Simulation summary

TaNb2C3 [P-3m1], W substituting for Nb, 1 in 8 | r2SCAN meta-GGA | substitutional energy: 1.8 eV
Al5IrRh4 [P4/m], Sn dopant on an Al site (SnAl) (next to 8 Rh), 1 in 15 | DFT (PBE) (remark: doubtful: it includes the strain energy of another functional's geometry) | substitutional energy: 2.4 eV
CGe3Si [R3m], Sb dopant on a Si site (SbSi) (site 1 of 2), 1 in 8 | DFT (PBEsol) | substitutional energy: 1.2 eV
cubic strontium titanium oxide, Ga dopant on a Ti site (GaTi), 1 in 7 | r2SCAN meta-GGA | substitutional energy: 6.1 eV